According to r2SCAN+D3(BJ)-ATM, a neutral oxygen vacancy (V(O)) in CsIO3 (R3m, #160) (35-atom supercell, referenced to the pure elements) (remark: doubtful: it includes the strain energy of another functional's geometry) has an E_form of 1.88 eV.
At the LAK level, a neutral tellurium vacancy (V(Te)) (site 5 of 6) in a sheet of BiSb3Te6 (20-atom supercell, referenced to the pure elements) (remark: doubtful: it includes the strain energy of another functional's geometry) shows an E_form of 0.97 eV.
At the DFT (PBEsol) level, neutral antisite selenium on the antimony sublattice (Se(Sb)) in a sheet of InSbSe3 (20-atom supercell, referenced to the pure elements) shows an E_form of 1.21 eV.
At the DFT (PBE) level, a neutral carbon vacancy (V(C)) in Nb3CN2 (P-6m2, #187) (24-atom supercell, referenced to the pure elements) (remark: doubtful: it includes the strain energy of another functional's geometry) shows an E_form of 1.82 eV.
According to MACE-MPA-0 (machine-learned potential), a neutral interstitial oxygen atom (O(i)) in Y2PtZn (P4/mmm, #123) (32-atom supercell, referenced to the pure elements) has an E_form of -4.31 eV.
According to r2SCAN meta-GGA, a neutral arsenic vacancy (V(As)) in InAs (Imm2, #44) (biaxially strained by +2.25% in the (110) plane, supercell of 32 atoms, arsenic-rich) (remark: doubtful: it includes the strain energy of another functional's geometry) has an E_form of 2.94 eV.
According to r2SCAN+rVV10, neutral antisite antimony on the platinum sublattice (Sb(Pt)) in geversite (PtSb2) (24-atom simulation cell, Sb-rich chemical potentials) (remark: doubtful: it includes the strain energy of another functional's geometry) has an E_form of 1.48 eV.
At the WC level, a neutral Sb vacancy (site 4 of 6) in Ga2AlSb3 (Pm) (24-atom cell, from the pure elements) (remark: doubtful: it includes the strain energy of another functional's geometry) shows an E_form of 2.74 eV.
At the r2SCAN+D3(BJ) level, a neutral Se-on-S antisite in In3GaSe3S (P3m1) (32-atom cell, from the pure elements) shows an E_form of 0.18 eV.
At the DFT (PBEsol) level, a neutral magnesium vacancy (V(Mg)) (6-fold site) in anti-La2O3-type Mg3Sb2 (45-atom simulation cell, Sb-rich chemical potentials) shows an E_form of 1.29 eV.
According to PET-MAD-S 1.6 (machine-learned potential), a neutral native aluminum interstitial (Al(i)) in GaAl5P6 (Pm, #6) (24-atom supercell, referenced to the pure elements) has an E_form of 3.15 eV.
At the r2SCAN meta-GGA level, a neutral interstitial lithium atom (Li(i)) in wurtzite AlN (36-atom simulation cell, Al-rich chemical potentials) (remark: doubtful: it includes the strain energy of another functional's geometry) shows an E_form of 4.53 eV.
According to r2SCAN meta-GGA, a neutral phosphorus vacancy (V(P)) (next to 3 Al and 1 Ga) in ordered Ga0.5Al0.5P (R3m, #160) (28-atom supercell, referenced to the pure elements) (remark: doubtful: it includes the strain energy of another functional's geometry) has an E_form of 4.65 eV.
At the DFT (PBEsol) level, a neutral germanium vacancy (V(Ge)) in phenacite-type Ge3N4 (28-atom simulation cell, Ge-rich chemical potentials) shows an E_form of 9.41 eV.
According to rev-vdW-DF2, a neutral tantalum vacancy (V(Ta)) (next to 3 Ge and 7 Si) in Ta2W2Ge3Si5 (Pm, #6) (24-atom supercell, referenced to the pure elements) (remark: doubtful: it includes the strain energy of another functional's geometry) has an E_form of 3.14 eV.
According to DFT (PBE), neutral antisite aluminum on the gallium sublattice (Al(Ga)) in CuAu-ordered Ga0.5Al0.5As (P-4m2, #115) (32-atom supercell, referenced to the pure elements) has an E_form of -0.28 eV.